Calculated properties

K<sub>2</sub>AsP<sub>2</sub> (space group Fmmm) / an independent-particle absorption spectrum (r2SCAN+rVV10, shifted to HSE06's gap) / maximum theoretical power conversion efficiency (PCE) of a solar absorber layer 50 nm thick 17.5 % / double refraction for 589 nm light 2.541 / refractive index at 589 nm 3.14 / calculated absorption onset relative to the band gap 0.20 eV
KCuH3 (space group I4/mmm) / r2SCAN with independent particles and HSE06's gap / maximum theoretical power conversion efficiency (PCE) of a solar absorber layer 50 nm thick 27.6 %
CsAuBrCl<sub>2</sub> (space group I4/mmm) / an independent-particle absorption spectrum (r2SCAN+rVV10, shifted to HSE06's gap) / maximum theoretical power conversion efficiency (PCE) of a solar absorber layer 50 nm thick 27.4 % / double refraction for 589 nm light 0.203 / refractive index at 589 nm 1.76 / calculated absorption onset relative to the band gap 0.05 eV
NaCuZrSe<sub>3</sub> (space group Pnma) / r2SCAN with independent particles and HSE06's gap / maximum theoretical power conversion efficiency (PCE) of a solar absorber layer 50 nm thick 8.9 %
SrGeTeS (space group Pmn2<sub>1</sub>) / r2SCAN with independent particles and HSE06's gap / maximum theoretical power conversion efficiency (PCE) of a solar absorber layer 50 nm thick 27.9 %
CuSnSbSe<sub>3</sub> (space group Pmn2<sub>1</sub>) / r2SCAN with independent particles and HSE06's gap / maximum theoretical power conversion efficiency (PCE) of a solar absorber layer 50 nm thick 8.6 %
BaGeTeS (space group Pmn2<sub>1</sub>) / r2SCAN with independent particles and HSE06's gap / maximum theoretical power conversion efficiency (PCE) of a solar absorber layer 50 nm thick 22.2 %